{"compound": "SnSSe", "system": "ultrathin sheet", "method": "HSE06", "electron affinity (EA) [eV]": 5.00}